Simulation summary

| Crystal | Symmetry | Method | Distance to the next valence band [eV] |
|---|---|---|---|
| Cl6GeKSc | No. 163 | r2SCAN+rVV10 | 0.00 |